Computed values

1. AlAu4O2 in R-3m: DFT (r2SCAN) heat of formation -1.2 eV per atom
2. Mg16Ca7GeF48 in P1: r2SCAN0 average volume per atom 13 Å³ per atom
3. MgCu2GeSe4 in I-42m: r2SCAN+rVV10 K0 66 GPa
4. AlZn2Ni4Ge in R-3m: DFT (r2SCAN) density 8.23 g/cm^3, formation energy with respect to competing phases 17 meV per atom, cohesive energy 3.96 eV per atom, total density of states (TDOS) at EF 0.43 per eV per atom
5. VCs3O4 in Pnma: DFT (r2SCAN) K0 30 GPa
6. Ga9In8Cu18TlO36 in P-3m1, (10-10) facet: DFT (r2SCAN) ionization potential (IP) 5.0 eV
7. KBa3ZnTa3N8 in P21/c, (010) surface: DFT (r2SCAN) surface energy γ 1.1 J/m^2
8. Ga7Ni21B in R-3, (4-3-11) facet, slab: large: DFT (r2SCAN) ΔE_H2O* (r2SCAN) -0.80 eV, ΔE_NH3* (r2SCAN) -1.27 eV, r²SCAN relative adsorption energy ΔΔE_ads(H2O − NH3) 0.46 eV
9. InCu4Li in F-43m: DFT (r2SCAN) shear modulus 25 GPa, Young modulus 70 GPa
10. In2AgSc5 in Cmmm: DFT (r2SCAN) computed band gap 0.0 eV
11. Y19Hf2N23 in P4/mmm: DFT (r2SCAN) average volume per atom 15 Å³ per atom
12. ordered Sc2AgGa0.5Al0.5 in P4/mmm: DFT (r2SCAN) K0 87 GPa